Calculated properties

* the reaction Ti(CH3CH(CH3)O)4* → Ti(CH3CH(CH2)O)(CH3CH(CH3)O)3* + H* on Si/Ti-terminated Ti5Si3(0001): rev-vdW-DF2 (remark: this method puts whole depositions too far uphill; the program warned about an electronic state) surface reaction energy ΔE, each adsorbate in its own cell -1.28 eV
* CHC(O)CHCC(a) → CCCHC(C)O(a) + H(a) on the Rh(100) facet: optB88-vdW//rev-vdW-DF2 (remark: not checked against measurements) surface reaction energy ΔE, each adsorbate in its own cell 0.07 eV
* hydroxylated monoclinic-phase HfO2 (-111), OH site density 2.3 per nm² terminal plus 2.3 per nm² bridging, reaction O-H* + O-Hf(OtBu)3* → (O)2Hf(OtBu)2* + tBuOH (later ligand exchange; following O-H* + Hf(OtBu)4 → O-Hf(OtBu)3* + tBuOH; the grafted Hf is bonded to two O of the surface), 1.31 nm² surface cell: RPBE//r2SCAN+rVV10 (remark: not checked against measurements; may be largely strain) reaction energy ΔE before by-product desorption, products adsorbed 1.12 eV
* surface reaction CHCHCCC* → CHCHC* + C2* on η2 CuAl(001) (Al/Cu termination, b < c < a setting): rev-vdW-DF2 (remark: not checked against measurements) surface reaction energy ΔE, each adsorbate in its own cell 0.97 eV
* dissociation of adsorbed N2O into adsorbed N2 and O on PF3-precovered Ru(0001) (2.9 PF3 per nm²), surface cell area 1.02 nm²: rev-vdW-DF2 (remark: not checked against measurements) surface reaction energy ΔE, each adsorbate in its own cell -2.87 eV
* Langmuir–Hinshelwood step RuCl4(a) + Al(a) → RuCl3(a) + AlCl(a) on the Al/Ru-terminated (110) face of RuAl: RPBE//rev-vdW-DF2 (remark: this method puts whole depositions too far uphill) surface reaction energy ΔE, each adsorbate in its own cell -0.30 eV
* clean GaSb(110), etch step (*Sb)2(*SbCl)GaCl → the surface without it + GaCl(g) (GaCl leaving; once the site has reacted with 1 Cl2), 1.58 nm² surface cell: RPBE//r2SCAN+rVV10 (remark: not checked against measurements) E_rxn to the isolated products 0.89 eV, product desorption energy 0.43 eV
* the reaction SiClF3* → SiClF2* + F* on Si-terminated HfSi(210) (axes b < c < a): optB88-vdW//rev-vdW-DF2 (remark: not checked against measurements) surface reaction energy ΔE, each adsorbate in its own cell -1.40 eV